Hf₀.₅Zr₀.₅O₂ in space group Pca2₁ (No. 29), in-plane lattice fixed to the polar phase's (011) plane at -1% biaxial strain, most stable orientation of this phase, one Hf₁₆Zr₁₆O₆₄ special quasirandom structure by PBEsol (remark: not checked against measurements) → shortest lattice parameter of the pseudocubic cell 5.037 Å, middle pseudocubic lattice parameter 5.051 Å, longest cell edge in the pseudocubic setting 5.190 Å